Calculations on Tl3CeSb2Se6 [C2/m] with r2SCAN+rVV10 yield a net magnetic moment μ of 0.1 Bohr magnetons per atom.
With r2SCAN+U, we obtain for NiMn4O8 [C2/m] a net magnetic moment μ of 0.3 Bohr magnetons per atom.